Relaxed structures from a DFT study of interstitial H near the interface of HfO2/SiO2 on Si(110)

They can include metastable forms and reference structures, such as a clean host or a free molecule. Learned potentials proposed many of the starting structures, and made any amorphous part.

A periodic cell (H9Hf68O260Si244, net moment 1 μB), relaxed in HSE06:
581
Lattice="10.8885 11.549 0 -10.8885 11.549 0 -0.6497 0.8591 35.8661" pbc="T T T"
Si 2.405 5.86 0.182
Si 2.408 17.412 0.184
Si -2.863 6.003 0.304
Si 1.18 7.914 0.327
Si -4.165 7.982 0.272
Si 6.718 7.982 0.263
Si -8.336 9.867 0.255
Si 2.55 9.866 0.256
Si -2.974 10.045 0.345
Si 7.909 10.045 0.333
Si -2.862 17.556 0.292
Si 1.183 19.465 0.329
Si -4.116 15.518 0.361
Si 6.77 15.517 0.367
Si -4.377 11.936 0.534
Si 6.508 11.937 0.528
Si -2.771 13.606 0.526
Si 8.116 13.605 0.528
Si -8.294 13.692 0.477
Si 2.596 13.694 0.479
Si 1.117 3.948 0.552
Si -9.647 11.78 0.565
Si 1.243 11.782 0.566
Si 1.12 15.5 0.55
Si 3.935 5.971 2.084
Si 3.937 17.522 2.088
Si -5.573 7.917 2.19
Si 5.312 7.916 2.182
Si -6.99 9.808 2.227
Si 3.895 9.807 2.229
Si -1.542 5.989 2.29
Si -0.157 7.926 2.292
Si -1.547 9.863 2.273
Si -5.528 15.627 2.277
Si 5.359 15.626 2.283
Si -1.541 17.539 2.279
Si -0.158 19.476 2.29
Si -1.548 21.413 2.254
Si -1.44 2.108 2.428
Si -5.699 11.763 2.406
Si 5.187 11.764 2.403
Si -6.946 13.736 2.381
Si -1.437 13.656 2.425
Si 3.941 13.737 2.384
Si -0.112 0.181 2.454
Si -0.186 4.066 2.456
Si -0.11 11.728 2.456
Si -0.184 15.617 2.453
Si 2.602 5.998 4.114
Si 2.602 17.549 4.116
Si -2.872 6.009 4.219
Si -4.261 7.906 4.166
Si 1.201 7.902 4.213
Si 6.628 7.905 4.152
Si -8.309 9.807 4.2
Si -2.884 9.819 4.21
Si 2.579 9.805 4.205
Si 8.003 9.821 4.186
Si -4.236 11.745 4.241
Si 6.65 11.746 4.239
Si -4.216 15.633 4.223
Si 6.67 15.634 4.232
Si -2.871 17.558 4.208
Si 1.202 19.454 4.211
Si 1.218 4.101 4.31
Si -9.628 11.748 4.304
Si 1.26 11.745 4.307
Si -8.335 13.72 4.267
Si -2.894 13.68 4.258
Si 2.55 13.72 4.27
Si 7.991 13.681 4.261
Si 1.218 15.652 4.308
Si -1.518 6.002 6.144
Si 3.929 5.991 6.088
Si -5.597 7.906 6.099
Si 5.292 7.904 6.085
Si -6.941 9.828 6.127
Si -1.517 9.822 6.14
Si 3.95 9.827 6.131
Si -5.596 11.761 6.143
Si 5.289 11.765 6.143
Si -6.938 13.701 6.149
Si -5.586 15.625 6.129
Si 5.296 15.628 6.137
Si 3.926 17.544 6.094
Si -1.513 17.554 6.13
Si -0.136 19.459 6.147
Si -1.515 21.376 6.104
Si -0.157 0.211 6.153
Si -1.514 2.146 6.178
Si -0.157 4.082 6.22
Si -0.137 7.907 6.151
Si -0.157 11.754 6.157
Si -1.509 13.691 6.174
Si 3.946 13.702 6.152
Si -0.156 15.631 6.216
Si -2.886 6.003 8.047
Si -4.268 7.905 8.029
Si 6.629 7.908 8.006
Si 7.986 9.834 8.005
Si -9.648 11.765 8.019
Si 1.242 11.758 8.02
Si -4.223 15.62 8.047
Si -2.879 17.552 8.031
Si 1.221 4.068 8.135
Si 2.59 5.98 8.056
Si 1.245 7.92 8.058
Si -8.295 9.841 8.062
Si -2.898 9.821 8.059
Si 2.598 9.839 8.07
Si -4.241 11.764 8.056
Si 6.643 11.775 8.057
Si -8.3 13.701 8.061
Si -2.869 13.69 8.103
Si 2.582 13.699 8.064
Si 8.01 13.703 8.107
Si 1.223 15.618 8.131
Si 6.644 15.624 8.067
Si 2.588 17.533 8.062
Si 1.24 19.472 8.062
Si -1.455 6.021 9.907
Si -5.636 7.903 9.947
Si 5.255 7.905 9.917
Si -0.161 11.735 9.864
Si -1.445 17.562 9.887
Si -1.524 21.395 9.896
Si -0.171 23.307 9.859
Si -1.467 2.149 10.012
Si 3.929 5.952 10.015
Si -0.11 7.937 9.971
Si -6.977 9.838 10.031
Si -1.515 9.829 9.966
Si 3.925 9.846 10.039
Si -5.614 11.764 9.96
Si 5.268 11.782 9.966
Si -6.958 13.717 9.992
Si -1.453 13.683 10.005
Si 3.895 13.71 10.013
Si -5.557 15.607 9.98
Si 5.307 15.602 10.007
Si 3.908 17.507 10.037
Si -0.13 19.495 9.966
Si -0.141 4.097 10.071
Si -0.137 15.635 10.064
Si 6.724 7.884 11.718
Si 1.155 11.731 11.75
Si -9.695 11.796 11.712
Si -2.794 6.017 11.788
Si -4.182 7.896 11.772
Si 8.009 9.856 11.806
Si -4.194 11.787 11.814
Si 6.665 11.802 11.836
Si -8.466 13.774 11.816
Si -4.016 15.592 11.777
Si 6.865 15.59 11.797
Si -2.779 17.56 11.765
Si 1.277 7.891 11.883
Si -2.844 9.835 11.919
Si 2.385 13.727 11.852
Si 1.187 19.455 11.923
Si 2.587 5.971 11.99
Si -8.372 9.862 11.972
Si 2.577 9.852 12.014
Si -2.772 13.628 11.95
Si 8.121 13.625 11.974
Si 2.521 17.531 11.991
Si 1.063 4.104 12.121
Si 1.042 15.631 12.127
Si -5.475 15.672 13.522
Si 5.377 15.669 13.516
Si -10.965 11.762 13.625
Si -5.7 12.013 13.56
Si 5.197 11.995 13.639
Si -7.013 13.924 13.575
Si 3.859 13.895 13.597
Si -1.37 21.377 13.568
Si -5.507 8.024 13.67
Si 5.503 8.006 13.671
Si -6.764 9.963 13.717
Si -0.152 11.732 13.662
Si -1.597 6.004 13.786
Si 4.131 6.034 13.8
Si -0.069 7.789 13.772
Si -1.395 9.696 13.822
Si 4.199 9.907 13.796
Si -1.645 17.547 13.799
Si 4.066 17.572 13.783
Si -0.19 19.392 13.826
Si -1.632 1.91 14.097
Si -0.424 4.008 14.136
Si -1.682 13.463 14.084
Si -0.456 15.551 14.129
O 1.199 11.913 14.637
O -9.681 11.722 14.694
O 6.638 8.288 14.832
H -4.974 12.244 14.809
H -2.579 6.213 14.886
H 5.943 12.268 14.874
H -2.672 17.669 14.866
O -4.537 8.342 14.955
O -7.567 14.354 15.101
O 3.303 14.35 15.113
O 0.822 7.779 15.186
O -5.224 15.517 15.192
O 5.637 15.536 15.185
O 0.767 19.396 15.189
O 3.553 5.499 15.281
O -2.141 9.34 15.255
O 3.508 17.044 15.275
O 4.048 9.65 15.436
O -6.945 9.836 15.359
O -2.633 13.034 15.39
O 8.313 13.01 15.402
O 0.256 4.239 15.649
O 0.204 15.763 15.653
Si -6.751 15.598 15.831
Si 4.112 15.604 15.827
Si -3.614 9.241 15.92
O 7.048 10.689 16.024
Si 7.217 9.07 16.115
O -4.031 10.802 16.102
Si 1.246 11.535 16.19
O -2.075 20.308 16.241
O 0.432 10.146 16.311
Si -9.688 11.481 16.276
H -1.52 21.088 16.352
Si 0.918 8.625 16.548
O 0.371 21.651 16.524
Si -3.263 12.145 16.618
Si 7.689 12.077 16.598
Si 0.958 20.128 16.601
O 2.716 11.349 16.799
Si -7.412 9.935 16.873
Si 3.46 9.915 16.897
O -8.245 11.321 16.964
O -10.408 12.695 16.987
O 0.512 12.654 17.026
O 2.495 20.205 17.074
Si -0.129 4.5 17.185
O 2.415 8.694 17.152
Si -0.204 15.996 17.189
O -1.482 5.385 17.343
O -3.696 8.504 17.34
O -1.565 16.869 17.339
O 6.516 8.44 17.41
O -6.834 15.477 17.42
O 4.05 15.483 17.414
O 6.575 12.867 17.503
O -4.346 12.979 17.515
O 8.848 11.603 17.63
O -2.101 11.659 17.64
O -0.048 8.061 17.686
O 0.146 19.453 17.786
O -0.472 3.163 18.019
O 1.056 5.251 17.995
O -0.529 14.649 18.011
O 0.969 16.732 18.024
O -6.362 9.936 18.103
O 4.423 10.019 18.181
Si 0.467 1.918 18.384
Si 0.461 13.45 18.4
O -3.836 5.885 18.62
Si -2.248 5.753 18.694
Si -2.297 17.302 18.689
O -3.887 17.426 18.667
O -8.965 13.851 18.989
O 1.916 13.857 18.998
O -1.949 18.9 19.047
O -1.907 7.326 19.148
Si 6.52 13.314 19.077
Si -4.378 13.354 19.099
Hf -4.039 7.933 19.162
Si -0.415 8.012 19.235
Hf -4.121 19.463 19.247
O 7.28 14.7 19.296
Hf 3.649 15.245 19.322
Hf -7.253 15.257 19.33
Si -0.417 19.473 19.269
O -3.581 14.711 19.352
Hf -1.787 11.135 19.496
Hf 9.133 11.089 19.498
O -0.107 0.997 19.623
Si 1.236 5.547 19.599
Si -6.672 9.478 19.648
O -0.112 12.543 19.649
Si 1.171 16.98 19.629
O -6.12 7.904 19.652
O 4.69 7.916 19.717
Si 4.175 9.501 19.701
O -5.889 13.611 19.73
O 5.011 13.569 19.72
O 2.819 5.572 19.842
O 7.712 9.608 19.836
O 2.757 17.048 19.828
O -3.192 9.62 19.88
O 0.579 6.989 19.98
O -0.533 9.444 19.976
O -3.649 12.155 19.959
O 7.287 12.151 19.961
O -0.518 20.92 19.99
O -1.909 4.971 20.069
O -8.168 9.782 20.116
O -1.925 16.581 20.092
O 0.458 18.385 20.082
O 2.693 9.812 20.204
O 0.56 4.374 20.47
O 0.515 15.789 20.503
O -5.903 16.309 20.515
O 5.004 16.342 20.463
Hf -3.91 4.537 20.689
O -5.679 10.115 20.748
O 5.24 10.111 20.748
Hf -3.925 16.098 20.725
O -4.195 6.712 20.997
O -4.257 18.253 21.039
Hf -9.289 12.996 21.057
Hf 1.59 13.024 21.079
O -7.909 14.485 21.114
O 3.006 14.481 21.114
Hf 4.425 6.625 21.431
Hf 4.495 18.192 21.419
O -1.882 11.296 21.533
O 9.039 11.252 21.526
Hf -3.995 10.759 21.6
Hf 6.911 10.762 21.594
O -7.726 12.019 21.777
O 3.144 12.032 21.828
Hf -0.812 4.639 21.916
Hf -0.828 16.243 21.935
O -10.174 11.185 21.983
O 0.687 11.207 22.013
Hf 4.58 13.631 21.972
Hf -6.315 13.652 21.97
O 6.375 14.604 22.039
O 3.086 19.507 22.014
O -1.361 7.461 22.09
O 3.049 7.963 22.07
Hf -8.411 9.988 22.129
O -4.517 14.602 22.063
O -1.385 18.958 22.129
Hf -0.925 9.446 22.243
Hf 2.44 10.001 22.197
Hf -0.915 20.944 22.243
O -2.826 5.017 22.496
O -2.862 16.574 22.527
O -3.117 9.208 22.596
O -5.25 12.008 22.626
O 5.652 11.991 22.627
O -3.125 20.737 22.573
O -1.457 2.86 22.688
O -1.456 14.462 22.729
O 0.997 2.143 22.81
O 3.35 5.563 22.809
Hf -3.16 7.112 22.798
O 1.001 13.708 22.835
O 3.408 17.121 22.785
Hf -3.207 18.654 22.839
O 0.938 20.312 22.932
O 0.475 5.544 22.995
O 0.906 8.783 22.983
O 0.531 17.091 22.974
O -5.288 7.394 23.092
O 5.564 7.378 23.127
Hf 10.126 12.406 23.231
Hf -0.771 12.444 23.251
Hf 1.784 18.516 23.445
Hf 1.741 6.968 23.473
O -7.15 14.435 23.712
O 3.753 14.432 23.712
Hf 7.56 14.439 23.737
O -7.121 10.01 23.755
O 3.76 10.015 23.792
Hf -3.336 14.466 23.76
O -1.127 10.51 23.901
O -2.676 12.545 23.89
O 8.213 12.507 23.858
O -1.116 22.02 23.89
O 5.974 16.22 24.439
O -4.931 16.226 24.47
Hf -6.898 16.383 24.541
Hf 4.01 16.375 24.522
Hf -6.017 8.487 24.615
Hf 4.845 8.477 24.638
O -4.626 10.126 24.631
O 6.265 10.101 24.638
Hf -5.945 11.676 24.572
Hf 4.958 11.663 24.58
O -2.562 6.698 24.742
Hf -9 13.84 24.728
Hf 1.904 13.839 24.736
O -4.857 13.414 24.816
O 6.044 13.406 24.801
O -2.581 18.251 24.767
O 3.33 18.651 24.828
O 3.303 7.091 24.853
O -10.708 12.689 25.001
O 0.189 12.701 25.017
O 2.073 4.269 25.272
O -7.783 12.325 25.25
O 3.125 12.322 25.261
O 2.087 15.819 25.261
O 0.667 6.794 25.373
Hf -2.634 10.541 25.418
Hf 8.257 10.514 25.417
O 0.68 18.337 25.357
O -2.946 3.504 25.633
O -2.963 15.063 25.665
Hf -3.749 5.431 26.002
O -5.03 7.076 25.989
O -1.24 9.187 25.987
Hf -3.763 16.983 26.04
O -5.047 18.625 26.017
O -1.223 20.725 25.989
Hf -1.113 7.317 26.122
Hf -1.1 18.853 26.12
O -1.995 12.02 26.477
O 8.881 12.01 26.462
O -6.399 9.215 26.584
O 4.482 9.217 26.612
O -5.677 11.795 26.633
O 5.242 11.792 26.637
O 3.895 16.949 26.646
O 3.881 5.4 26.666
Hf 6.442 13.88 26.742
Hf 1.741 5.669 26.81
Hf -4.464 13.884 26.755
Hf 1.754 17.215 26.797
O -9.309 13.596 26.881
O 1.599 13.598 26.889
Hf -11.001 12.067 27.046
O 7.349 9.849 27.092
O -3.548 9.874 27.093
Hf -0.103 12.074 27.056
O -6.495 14.106 27.215
O 4.409 14.1 27.211
O -2.323 6.125 27.327
O -2.312 17.671 27.336
O -9.168 10.831 27.369
O 1.727 10.83 27.379
Hf -7.66 12.349 27.409
Hf 3.244 12.345 27.414
O -4.67 15.808 27.437
O 6.231 15.808 27.401
Hf -6.438 7.326 27.45
Hf 4.438 7.327 27.479
O 0.129 4.676 27.576
O 2.424 7.531 27.618
O 0.145 16.227 27.576
O 2.435 19.08 27.602
Hf -5.208 10.207 27.912
Hf 5.697 10.196 27.924
O -0.151 7.425 27.989
O -0.14 18.969 27.983
Hf 1.107 9.038 28.28
Hf 1.112 20.583 28.269
Hf -6.509 15.728 28.438
Hf 4.403 15.73 28.424
O -0.441 1.756 28.477
O 2.44 4.551 28.48
O -0.5 10.46 28.489
O -4.066 13.122 28.505
O 6.833 13.166 28.511
O -0.426 13.317 28.484
O 2.463 16.098 28.468
O -0.501 22.003 28.482
Hf 1.018 3.045 28.702
Hf 1.039 14.598 28.705
O -5.573 8.501 28.928
O 5.33 8.494 28.948
Hf -1.134 5.678 28.985
O -6.627 11.432 29.013
O 4.282 11.433 29.017
Hf -1.118 17.226 28.989
O -6.004 17.605 29.046
O 4.907 17.609 29.022
O -8.27 13.386 29.263
O 2.63 13.379 29.268
O -2.645 4.624 29.738
O -2.828 11.28 29.717
O 8.053 11.292 29.685
O -2.631 16.172 29.734
Si -1.368 22.196 29.848
Si -1.353 10.652 29.864
Si -3.581 12.688 29.971
Si 7.314 12.703 29.968
O 0.179 4.344 30.135
O 1.75 8.963 30.079
O 0.196 15.895 30.139
O 1.743 20.506 30.072
O -6.216 14.839 30.332
O 4.679 14.844 30.325
O -1.598 9.186 30.394
O -1.651 20.73 30.362
Hf -5.53 7.231 30.627
Hf 5.355 7.221 30.649
Hf -6.795 12.687 30.587
Hf 4.103 12.688 30.591
O -2.568 13.742 30.626
O 8.332 13.744 30.634
O -1.175 6.74 30.654
O -1.164 18.296 30.652
O -0.435 11.51 30.873
O -4.872 12.447 30.901
O 6.026 12.456 30.902
O -0.457 23.043 30.872
O -3.67 7.606 31.007
O -3.67 19.121 31.039
Si -2.721 3.743 31.079
Si -2.72 15.29 31.073
Si -2.106 7.915 31.22
Si -2.107 19.461 31.218
O -6.899 8.396 31.38
O 3.99 8.394 31.395
Si 2.398 8.491 31.501
Si 2.397 20.038 31.493
O 0.429 2.322 31.638
Si 0.047 3.903 31.706
O 0.44 13.876 31.653
Si 0.053 15.455 31.71
Si -5.697 15.594 31.726
Si 5.193 15.601 31.719
O -6.053 17.141 31.717
O 4.846 17.149 31.699
O 1.791 7.049 31.915
O 6.787 15.448 31.89
O -4.101 15.451 31.882
O 1.795 18.596 31.913
O -1.502 4.082 32.114
O -7.596 11.78 32.127
O 3.301 11.78 32.131
Si -11.104 12.454 32.13
Si -0.205 12.459 32.14
O -1.5 15.627 32.109
O 1.1 4.666 32.66
O 1.995 9.521 32.664
O 1.099 16.22 32.669
O 1.994 21.068 32.657
O -1.927 8.309 32.778
O -6.456 14.66 32.833
O 4.426 14.674 32.83
O -1.901 19.88 32.767
O -1.592 12.666 32.938
O 9.293 12.672 32.935
Si -8.607 11.029 33.139
Si 2.29 11.031 33.145
O -10.022 11.795 33.111
O 0.875 11.798 33.123
Si 1.288 6.201 33.182
Si 1.291 17.755 33.184
O -0.177 6.625 33.676
O -0.174 18.182 33.679
Si -1.309 7.673 34.102
Si -1.304 19.235 34.096
O 2.273 6.415 34.473
Si -1.915 12.709 34.512
Si 8.971 12.709 34.508
Si -6.522 14.619 34.461
Si 4.366 14.626 34.457
O 2.277 17.971 34.474
O -8.141 10.936 34.7
O 2.755 10.935 34.706
O -2.453 6.878 34.915
H -5.713 8.809 34.946
H 5.172 8.807 34.935
O -2.701 11.342 34.907
O 8.175 11.344 34.891
O -2.732 14.049 34.931
O 8.161 14.051 34.936
O -8.063 14.63 34.942
O 2.826 14.633 34.943
O -2.46 18.442 34.896
O -0.627 8.83 35.005
O -5.841 13.253 35.016
O 5.049 13.259 35.009
O -5.758 15.966 34.961
O 5.129 15.972 34.964
O -0.625 20.386 35.008
O -0.503 1.247 35.24
O -0.5 12.812 35.242
H -0.478 4.63 35.282
H -0.475 16.184 35.28
